Calculated properties

HSE06, as a correction to r²SCAN+rVV10 predicts that the (001) surface of AlTi4Ge2AsO16 (space group Pmma) (against: TiO2) has a HSE06-calculated ionization energy (IE) of 8.75 eV and a depth of the HSE06 conduction band minimum below the vacuum level of 5.96 eV.
HSE06, as a correction to r²SCAN+rVV10 gives the (0001) face of RbFrS (space group R-3m) a HSE06-calculated ionization energy (IE) of 2.95 eV and a hybrid-functional (HSE06) electron affinity at the most stable facet of 0.41 eV.
HSE06, as a correction to r²SCAN gives the (001) surface of Hf2ZrO6 (space group P21/c) (against: InP) a HSE06-calculated ionization energy (IE) of 8.30 eV and a depth of the HSE06 conduction band minimum below the vacuum level of 2.91 eV.
HSE06, as a correction to r²SCAN predicts that the (110) face of pyrochlore Sc2Si2O7 (space group Fd-3m) (against: GaAs) has a HSE06-calculated ionization energy (IE) of 7.54 eV and a depth of the HSE06 conduction band minimum below the vacuum level of 1.86 eV.
HSE06, as a correction to r²SCAN+rVV10 predicts that the (100) face of RhNdO3 (space group P2_1/m) (remark: about 1.9 eV less on a face of like energy; 4f levels left out) has a HSE06-calculated ionization energy (IE) of 5.36 eV and a hybrid-functional (HSE06) electron affinity at the most stable facet of 2.91 eV.
HSE06, as a correction to r²SCAN+rVV10 gives the (0001) face of Al2CaS4 (space group P-3m1) a HSE06-calculated ionization energy (IE) of 6.00 eV and a depth of the HSE06 conduction band minimum below the vacuum level of 3.27 eV.
HSE06, as a correction to r²SCAN+rVV10 predicts that the (001) surface of Ba2CuScO3Te (space group P4/nmm) has a HSE06-calculated ionization energy (IE) of 2.47 eV and a hybrid-functional (HSE06) electron affinity at the most stable facet of 0.33 eV.
HSE06, as a correction to r²SCAN+rVV10 predicts that the (100) surface of RbNaLiAlAs2 (space group Pbcm) has a HSE06-calculated ionization energy (IE) of 1.67 eV and a hybrid-functional (HSE06) electron affinity at the most stable facet of -0.68 eV.
HSE06, as a correction to r²SCAN+rVV10 predicts that the (110) surface of H-LaBO3 (space group P21/m) (remark: about 0.6 eV less on a face of like energy) has a HSE06-calculated ionization energy (IE) of 7.09 eV and a depth of the HSE06 conduction band minimum below the vacuum level of 0.82 eV.
HSE06, as a correction to r²SCAN+rVV10 gives the (01-12) surface of LiAgF6 (space group R-3) a HSE06-calculated ionization energy (IE) of 11.72 eV.
HSE06, as a correction to r²SCAN+rVV10 predicts that the (110) surface of GaAl3Ge4As4O24 (space group Pmm2) has a HSE06-calculated ionization energy (IE) of 9.54 eV and a hybrid-functional (HSE06) electron affinity at the most stable facet of 5.73 eV.
HSE06, as a correction to r²SCAN+rVV10 predicts that the (0001) surface of Mg2V2O7 (space group P-3) (remark: a learned potential puts a cut that couldn't be used 0.22 J/m² lower) has a HSE06-calculated ionization energy (IE) of 10.39 eV and a hybrid-functional (HSE06) electron affinity at the most stable facet of 6.83 eV.